## Pt4Al (No. 87)
r2SCAN results
rigidity modulus: 49 GPa
modulus of elasticity: 137 GPa